First-principles data

1. ordered Hg0.4Cd0.6S0.6Te0.4 in R3m: LDA (remark: doubtful: it includes the strain energy of another functional's geometry) E_f -0.34 eV/atom
2. Zr2ScRh3 in Immm: r2SCAN E_f -0.92 eV/atom
3. Mg2BeZn2Te5 in I-4m2: HSE06 calculated minimum direct band gap 2.744 eV
4. CrRu3 in Pm-3m: BLYP calculated band gap 0.00 eV
5. GeSi7 in P-4m2: WC volume per atom 20.4 Å³ per atom
6. ordered Hf1.5Ti0.5Ir3 in Amm2: LDA average DOS within approximately ±0.2 eV of the Fermi level 0.781 states/eV per atom
7. alpha-cristobalite SiO2 in P4_12_12, strained +2.25% in shear between [001] and [100]: sX-LDA electron band mass 0.55 m₀; vs expt.: SiO2 (amorphous): electron mass = 0.5 m_e (film, tunnelling effective mass, thermally grown thin oxide, Fowler-Nordheim tunnelling)
8. NiAgAl2 in Fm-3m: PET-OMat-S (machine-learned potential) E_f -0.26 eV/atom